DFT results

Crystal; Symmetry; Case; Functional; Computed smallest direct gap [eV]
GeBiSbTe₄; -; 2D slab; HSE06 hybrid DFT; 0.802
Ge5SiN8; I-4; -1.5% biaxial strain in the (001) plane; HSE06@PBE; 3.652